r2SCAN run on CaMn3Pt4O12 (Im-3) (remark: the magnetic order is undecided) finished: net magnetic moment μ = 0.75 μB/atom